First-principles data

Task: estimate the r2SCAN result for a substitutional Ba impurity at the Zr site (Ba(Zr)) in zirconium dioxide (Pca21) (remark: this charge state isn't settled).
Answer: μ_Ba in the PAW sphere at defect charge state q = +1 0.02 μ_B

Task: estimate the ωB97M-V/SMD//B3LYP-D4 result for the aqueous cleavage of the Si-N bond of SiF3-NHSiH3 (a cluster model of silicon nitride) by acetic acid (plus 3 explicit H2O, etchant conc. 1 M, proceeding associatively) (remark: this method missed its lab check; ωB97M-V's Si-N barriers are far below those from measured etch rates).
Answer: gas-phase electronic term ΔE‡_gas of the Gibbs energy of activation at 25 °C 52.8 kJ/mol, continuum solvation contribution to ΔG‡ at 25 °C 5.4 kJ/mol, vibrational zero-point term in the activation Gibbs energy at T = 25 °C -12.1 kJ/mol, ΔH_therm contribution to ΔG‡(25 °C) -0.1 kJ/mol and activation entropy term −TΔS‡ at 25 °C -0.8 kJ/mol

Q: What does RPBE ΔSCF on r2SCAN+rVV10 geometries give for a C atom (bonded to 2 H, C and S) of intact adsorbed BuSH on (110) surface of molybdenum with a 2×1 superstructure of oxygen in threefold hollows at half-monolayer coverage (areal coverage of 0.89 per square nanometer) (remark: its lab check passed, but had no case like this; at best metastable, as a reacted form is lower)?
A: The C 1s binding energy (referenced to the Fermi level, calibrated to one measured line) is 285.26 eV.

Q: What does ωB97X-D3(BJ) give for the gas-phase reaction between OsO4 and SiH4 yielding the addition product OsH(O)3(SiH3O) (remark: a species has a lower, rearranged form)?
A: The interatomic distance of the former Si–H bond in the product is 2.77 Å, the residual Si···H Mayer bond order in the product after cleavage of that bond is 0.00, the new Os–H bond length in the product is 1.63 Å, the Mayer bond order of the new Os-H bond in the product is 0.87, the new Si–O bond length in the product is 1.65 Å and the Mayer bond order of the new Si-O bond in the product is 1.07.

Task: estimate the optB88-vdW//rev-vdW-DF2 result for the reaction CH2CCHCH* → CH2CCHC* + H* on Rh(111) (remark: not checked against measurements).
Answer: reaction energy with each species adsorbed separately 0.04 eV

Task: estimate the harmonic transition-state theory on optB88-vdW//rev-vdW-DF2 result for the reaction Ru(EtCp)(dmpd)* + O* → Ru(dmpd)* + cyclo[C(CH2CH3)(O)CHCHCHCH]* on Ru(0001) (dmpd: 2,4-dimethylpentadienyl) (remark: the same calculation in rev-vdW-DF2 missed its lab check on barriers; an adsorbed state has a lower form, perhaps behind a barrier; a lower path, on which other bonds change too, may exist; a lower minimum lies just before the saddle; only an estimate, as no saddle converged).
Answer: log10 of the forward reaction rate per site in s⁻¹ at unit coverages and 200 °C -9.5, log10 of the forward reaction rate per site in s⁻¹ at unit coverages and 300 °C -5.4 and log10 of the forward reaction rate per site in s⁻¹ at unit coverages and 400 °C -2.4

Task: estimate the LDA result for perovskite SrTiO3 with 1 Sr replaced by La and 1 Ti by Ga in a supercell of 8 formula units (one SQS supercell relaxed to zero stress, P1 symmetry, a_pc ≤ b_pc ≤ c_pc, monodomain, fixed-strain response at T = 0 K) (remark: the same calculation in r2SCAN+rVV10 missed its lab check; functionals disagree on how polar it is; the cell is polar, so this may be a frozen ferroelectric's response; omits the quantum motion that keeps real SrTiO3 non-polar).
Answer: minimum principal static relative permittivity 170, second-largest eigenvalue of the total (electronic + ionic) dielectric tensor 187 and maximum principal static relative permittivity 276

Q: What does r2SCAN+rVV10 give for one NO molecule in hydrogenated amorphous silicon carbonitride (SiCN:H) with 21% H (modelled as Si46N32C26H28) (at one cell's bottleneck, centred 1.83 Å from the nearest atom of the undisturbed glass, closest contact O to H 1.93 Å, at the transition state) (remark: the glass is a bond-switching model; the search can miss sites where the gas takes an electron or reacts; for the intact gas, which may also react with the glass; the gas reacts beyond the saddle)?
A: The Bader charge q_mol of the molecule is -0.26 e, the retained fraction of the free molecule's spin moment, m/m_free is 0.95, the internuclear distance of the molecule's bond is 1.184 Å, the maximum host-atom displacement is 0.39 Å and the strain energy stored in the glass is 0.47 eV.

Task: estimate the HSE06 result for a substitutional As impurity at the Ga site (As(Ga)) in cubic gallium antimonide (remark: an unsure finite-size correction).
Answer: zero-phonon line (ZPL) for hole capture at q = 0 0.44 eV, reorganisation energy λ for hole capture by a centre of charge 0 0.12 eV, mean phonon energy of the q → q + 1 hole-capture transition with q = 0 19 meV, Huang–Rhys factor (lower bound) for hole capture in the 0 charge state 6.3, classical hole capture barrier from the configuration coordinate diagram (initial charge 0) 0.21 eV and photoluminescence peak energy for radiative recombination of a valence-band hole with the defect in charge state 0 0.32 eV

Task: estimate the B2GP-PLYP-D3(BJ)//ωB97X-D3(BJ) result for the gas-phase dissociative ionization e⁻ + GaBr3(OMe2) → GaBr2(OMe2) + Br⁺ + 2 e⁻ (remark: not checked against measurements).
Answer: thermochemical threshold at 0 K 15.48 eV

Q: What does rev-vdW-DF2 give for *CHCHCO → *CCHCO + *H over Ni(111) (remark: this method missed its lab check)?
A: The energy barrier for the surface reaction from the adsorbed initial state is 0.67 eV.

Task: estimate the HISS result for regular network Ga-O bond near the interface of a-InGaZnO4 with an a-HfO2 overlayer (1.4 Å into the amorphous InGaZnO4 from interface 1, total charge 0, reaction: among the atoms of Ga-O + H2, a step that breaks Ga-H, Ga-H and O-H and forms Ga-H, Ga-H and O-H) (remark: one path at one site in one model; not checked against measurements).
Answer: IS energy referenced to the separated reactants, neutral site and gas-phase H2 0.82 eV and E_FS relative to neutral site + H2(g) 0.41 eV

Task: estimate the LDA result for tetragonal (P42/nmc) HfO2 with La on 3.12% of the cation sites and F on 1.56% of the anion sites (stress-free, one quasi-random Hf31LaO63F cell) (remark: not checked against measurements).
Answer: pseudocubic lattice parameter, shortest axis 5.038 Å, intermediate pseudocubic lattice parameter 5.038 Å and longest pseudocubic lattice parameter 5.120 Å

Task: estimate the B2GP-PLYP-D3(BJ)//ωB97X-D3(BJ) result for the gas-phase ion-pair formation e⁻ + RhO2 → RhO⁺ + O⁻ + e⁻ (remark: not checked against measurements).
Answer: thermochemical threshold at 0 K 12.08 eV

Task: estimate the r2SCAN+rVV10 on r2SCAN geometries result for an added Na atom in a-SiN:H (H content 20 at.%) (q = +1, E_F = E_g/2 above the VBM, average of the lowest-energy sites of all cells) (remark: not checked against measurements; the glass is a bond-switching model; the guest binds to a flaw of the glass in some cells).
Answer: dissolution energy relative to bulk Na -1.20 eV and solution energy (atomic Na reference) -2.33 eV

Q: What does HSE06 give for an O vacancy near the interface of amorphous HfO2 on amorphous Al2O3 (0.5 Å into the amorphous HfO2 from interface 2, at a site bonded to 1 Al + 3 Hf, Fermi level at the VBM of amorphous HfO2, against O2 molecules) (remark: one site in one model; not checked against measurements)?
A: The ΔE_f, charge state +1 is 2.60 eV, the ΔE_f, charge state 0 is 5.97 eV and the ΔE_f, charge state -1 is 10.79 eV.